| Compound | System | Functional | Remark | Result |
|---|---|---|---|---|
| the gas-phase reaction InH2(OiPr) → InH + iPrOH | - | PBE0-D3(BJ) | not checked against measurements | reaction enthalpy at 298 K 38.7 kJ/mol; reaction entropy at 298 K and 1 bar 138 J/(mol K) |
| the gas-phase ion-pair formation e⁻ + ZrMeF2 → ZrMeF⁺ + F⁻ + e⁻ | - | r²SCAN-D4//ωB97X-D3(BJ) | not checked against measurements | thermochemical threshold energy at 0 K 10.28 eV |
| the gas-phase reaction Ta(vinyl)F4 → TaHF4 + C2H2 | - | transition-state theory on ωB97M(2)//PBE0-D3(BJ) | not checked against measurements | log10 of the high-pressure rate constant in s⁻¹ (200 °C) -8.9; log10 of the high-pressure rate constant in s⁻¹ (300 °C) -5.0; log10 of the high-pressure rate constant in s⁻¹ (400 °C) -2.3 |
| Mo(110), with half a layer of O in threefold hollows (2×1) | surface O atom (bonded to 3 Mo, and to Al of the adsorbate; 0.2 Å above the adsorbate-free surface's top heavy atom; one of 2 alike) beside reacted AlEt3 (split into C4H10Al (on O) and C2H5 (on Mo)), coverage 0.89 per nm² | r²SCAN+rVV10 | other products may be lower | shortest bond length O-Mo 2.09 Å; longest bond length O-Mo 2.23 Å; bond length O-Al (to the adsorbate) 1.87 Å |
| W(110) (clean surface) | C atom (in C6H15O3Si; bonded to 2 H, O and C; C-O 1.43 Å, C-C 1.51 Å) of reacted Si(OEt)4 (split into C6H15O3Si (on W) and C2H5O (on W)), adsorbed at an areal density of 0.88/nm² | RPBE ΔSCF on r²SCAN+rVV10 geometries | its lab check passed, but had no case like this; other products may be lower; the hole is probably overscreened in this small cell | core-level C 1s binding energy (from the Fermi level, calibrated to one measured line) 286.49 eV |
| asymmetric 35.4° grain boundary (1 -4 1)/(-11 -4 5) (Σ27) in fcc Ag | - | r²SCAN + Landauer transport | this method missed its lab check | specific resistance 0.162 fΩ m²; mean electron reflection probability (incident from the (1 -4 1) grain) 12.5 %; mean electron reflection probability (incident from the (-11 -4 5) grain) 12.3 %; Landauer conductance per area 0.7663 ×10¹⁵ S/m² |
| trifluoroacetylacetone (enol) adsorbed on bare Si(100), with buckled dimers (p(2×2)) | 0.85 intact molecules per nm² | rev-vdW-DF2//r²SCAN+rVV10 | the same calculation in r2SCAN+rVV10 missed its lab check | adsorption energy (negative if bound) -2.62 eV |
| SrTiO3 (perovskite) | (110) film coherently strained by +2% in plane, Cc space group | HSE06 on r²SCAN+rVV10 geometries | not checked against measurements | calculated band gap 3.68 eV |